At the PET-OMat-S (machine-learned potential) level, Ga1 In2 P3 (space group R3, no. 146) shows a bulk elastic modulus of 62 GPa.
According to PBEsol, Ca3Cd2P4 (space group C2/m) has a bulk elastic modulus of 58 GPa.